{"formula": "ordered SrS0.25Se0.75", "sg": "P2/c", "case": "neutral Sr monovacancy (next to 1 S and 5 Se), 32-atom cell, from the pure elements", "xc": "DFT (PBEsol)", "formation energy [eV]": 7.01}